According to r2SCAN+rVV10, H2O4Te [P21/c, monoclinic] has an electron effective mass at 13° from the c axis of 0.54 m0, an electron m* (∥ b) of 0.59 m0 and an electron mass in a direction 13° away from the perpendicular to the b–c plane of 0.64 m0.